Computed values

compound & system & method & remark & energy relative to the bulk β (C2/m) phase and free H2O at 0 K [meV per cation] \\
\hline
a free-standing (001) film of 6 cation layers cut from β (C2/m) Ga2O3 & indexed on a 12.2 × 3.0 × 5.8 Å cell, 2×1 cell, with 5 H2O taken up on each face per 37 Å² cell & PBEsol on r2SCAN+rVV10 geometries & not checked against measurements & -236.5 \\